DFT results

| Compound | Space group | Functional | Remark | E_f [eV/atom] |
|---|---|---|---|---|
| TiPt3Si3Ge | Pm | DFT-PBE | doubtful: it includes the strain energy of another functional's geometry | -0.5 |